Simulation summary

Within PET-MAD-S 1.6 (machine-learned potential), rhombohedral As5 In6 P1 in R3 is found to have an elastic constant C44 of 22.21 GPa, a Poisson's ratio (Hill average) of 0.300, a Vickers hardness (empirical estimate) of 4.023 GPa, a longitudinal speed of sound in a polycrystal of 4.145 km/s, a transverse speed of sound in a polycrystal of 2.217 km/s and an elastic Debye temperature of 243.0 K.